Simulation summary

Within HSE06 hybrid DFT, Heusler FeCo2Sn [No. 225] is found to have a computed band gap Eg of 0.00 eV.
Ti4Cu [No. 87] was studied in r2SCAN+rVV10, where its computed band gap Eg equals 0.00 eV.
Zn3Ge3P3Sb2As [No. 8] was studied in DFT (PBEsol), where its computed band gap Eg equals 0.00 eV.
Within HSE06 hybrid DFT, MgAl2O4 spinel (under uniaxial strain of +1.2% in the [111] direction) is found to have a computed band gap Eg of 7.06 eV.